Computed values

According to hybrid DFT (HSE06), La3ScO6 in R3 has a computed widest band gap in the vicinity of the Fermi level of 5.076 eV and a computed energy gap between occupied and unoccupied states of 5.076 eV.
At the DFT (PBE) level, LaAlO3 in I4/mcm shows a static εr of 29.7. In the lab, LaAlO3 (phase not stated) shows a static permittivity of 23.4 (ceramic, at 10 GHz).
At the DFT (r2SCAN) level, the (10-10) surface plane of TiAl in P-3m1 (thickness t = 7.7 Å) (remark: doubtful: it includes the strain energy of another functional's geometry) shows a surface formation energy of 1.61 J/m2.
According to DFT (r2SCAN), PdNiSi2 in Pmn2_1 has a D(E) averaged from about 0.2 eV below to about 0.2 eV above EF of 0.249 states/eV per atom.
According to DFT (LDA), the point defect W_Mo in Ti2MoSi6 in C222 (on 1 of 4 sublattice sites) (remark: doubtful: it includes the strain energy of another functional's geometry) has an energy of substitution of 0.38 eV.
According to DFT (r2SCAN), the (001) surface plane of S in Cmmm (thickness t = 7.7 Å) has a D(E) averaged from about 0.2 eV below to about 0.2 eV above EF of 0.449 states/eV per atom.
At the HSE06@PBE level, the (001) surface of ZrOS in P213 (8.6 Å film) shows a valence band maximum below the vacuum level of 5.67 eV.
According to DFT (PBE), a neutral Ba vacancy in Ba2ZrTiO6 in Fm-3m (40-atom cell, from the pure elements) (remark: doubtful: it includes the strain energy of another functional's geometry) has an energy of formation of 8.21 eV.
At the DFT (PBE) level, HfTaSi4 in F222 shows a unit-cell parameter a of 4.942 angstrom, a length of lattice vector b of 8.502 angstrom, a c-axis lattice parameter of 8.777 angstrom, a ρ_calc of 8.497 g/cc, a mean nearest-neighbour (NN) spacing of 2.593 angstrom and an average bond length from Ta to its 14 closest atoms of 2.918 angstrom.
According to DFT (PBE), the (110) surface plane of Li4C2PN3 in Amm2 (thickness t = 6.0 Å) (remark: doubtful: it includes the strain energy of another functional's geometry) has a surface formation energy of 0.12 J/m2.
According to DFT (PBEsol), the (010) surface plane of orthorhombic WP2 (thickness t = 5.6 Å) has a D(E) averaged from about 0.2 eV below to about 0.2 eV above EF of 0.802 states/eV per atom.
According to DFT (PBE), the (11-20) surface plane of Zn5Se2Te3 in R3m (thickness t = 4.2 Å) (remark: doubtful: it includes the strain energy of another functional's geometry) has a surface formation energy of 0.16 J/m2.
At the PBE+D3(BJ) level, a nanosheet of InS in P6_3/mmc (3L) shows a valence band maximum below the vacuum level of 5.99 eV.
According to DFT (PBE), the (111) surface of Ni3In in Pm-3m (6.5 Å film) has an E_vac − EF of 4.61 eV.
At the PET-OMAD-S (machine-learned potential) level, MgAl4 in P-1 (remark: doubtful) shows a G_VRH of 32.43 GPa, a VRH Young's modulus of 84.47 GPa, a Poisson's ratio (Voigt–Reuss–Hill average) of 0.302, a longitudinal sound velocity vl (polycrystalline) of 6.708 km s⁻¹, a transverse wave speed cT in a polycrystalline solid of 3.570 km s⁻¹ and a Debye temperature (elastic) of 459.5 K.
According to DFT (r2SCAN), the point defect Sn_Al (site 1 of 7) in Al13Os4 in C2/m (7.69% Sn-doped) has a D(E) averaged from about 0.4 eV below to about 0.4 eV above EF of 0.165 states/eV per atom.
According to DFT (PBEsol), Li substituting for Mg (13-fold site) in MgAl in P2/m (8.33% Li) has a D(E) averaged from about 0.4 eV below to about 0.4 eV above EF of 0.400 states/eV per atom.
According to r2SCAN+D4, the (100) surface of MgO in P42/mnm (11.1 Å film) has a computed energy band gap of 3.57 eV. In the lab, bulk MgO (rock-salt, Fm-3m) shows a band gap of 7.8 eV (approximate).
According to HSE06@PBE, AgMg2GaSe2S2 in Pmn2_1 has a computed energy band gap of 2.90 eV.
According to DFT (PBEsol), the point defect Cu_Zn in MgZnSn2O6 in R3 (on 1 of 4 sublattice sites) has an energy of substitution of 2.50 eV.
According to rev-vdW-DF2, a nanosheet of Ge2SSe in Pmc2_1 (1 monolayer) has an electron affinity of 3.50 eV.
According to DFT (r2SCAN), a neutral Pt vacancy (next to 12 Pt) in OsPt4 in R-3m (35-atom cell) has a mean radial shift ⟨Δr⟩ of the defect's first neighbours (negative if inward) of -0.048 angstrom and a maximum host-atom displacement of 0.065 angstrom.
At the PBE+D3(BJ) level, I substituting for S (next to 3 In) in InGa3Se2S2 in P3m1 (1 in 8) shows a unit-cell parameter a of 3.767 angstrom, a c-axis lattice parameter of 16.14 angstrom, an average distance from the dopant site to its 3 nearest neighbors of 2.963 angstrom and a change in average atomic volume of 2.563 %.
At the HSE03 level, the point defect v_Te (q = 0) in a sheet of GaGeTe (supercell size: 24 atoms) (remark: doubtful) shows an electron affinity of 4.52 eV.
At the DFT (PBE) level, the (111) surface of Cu2O in Pn-3m (9.8 Å film) shows an electron affinity of 4.18 eV. Measurements on Cu2O (cuprite, Pn-3m) find an electron affinity of 3.3 eV (approximate).
At the DFT (LDA) level, the (010) surface plane of M'-YTaO4 (thickness t = 5.5 Å) shows an electron affinity of 3.27 eV.
At the AM05 level, Li2CSe3 in P6_3/mcm shows a D(E) averaged from about 0.4 eV below to about 0.4 eV above EF of 0.178 states/eV per atom.
At the DFT (PBE) level, the (0001) surface plane of CaMg2Sb2 in P-3m1 (thickness t = 22.4 Å) shows a valence band maximum below the vacuum level of 3.58 eV.
According to PET-OMAD-S (machine-learned potential), the (001) surface plane of W2MoSi6 in Fmmm (thickness t = 13.6 Å) has a surface formation energy of 2.22 J/m2.
At the DFT (LDA) level, the (101) surface plane of CsMn2P2 in I4/mmm (thickness t = 3.7 Å) shows a largest local magnetic moment (spin contribution) of 3.453 μ_B.
At the PBE+D3(BJ) level, In3GaSe4 in Cm shows an electron band mass of 0.08 m_0.
According to DFT (r2SCAN), the (001) surface plane of ThB12 in Fm-3m (thickness t = 11.3 Å) has a mean nearest-neighbour (NN) spacing of 1.785 angstrom, a slab thickness between the outermost nuclei of 9.669 angstrom and a shortest interatomic contact of 1.661 angstrom.